When ordered Ta0.25Nb0.75S2 in P-3m1 is calculated with r²SCAN (remark: doubtful: it includes the strain energy of another functional's geometry), the energy relative to the composition-weighted average of TaS2 and NbS2 in their P-3m1 forms is -2.548 meV atom⁻¹.